First-principles data

orthorhombic ScVBO<sub>4</sub> (Pnma) was studied in r2SCAN, where its largest atomic moment equals 2.08 μB, its magnetisation equals 0.00 T and its lead of parallel spins over the best other order equals -168 meV per magnetic atom.
tetragonal Ca<sub>5</sub>CdSi<sub>2</sub> (I4/mcm) was studied in r2SCAN, where its volume equals 29.0 Å³ per atom.
orthorhombic KPF<sub>6</sub> (Cmc2<sub>1</sub>) was studied in HSE06, where its calculated band gap equals 10.08 eV.
Within PBE, Ti2W2Os2Si3 (Ima2) is found to have a net magnetic moment of 0.00 μB per atom.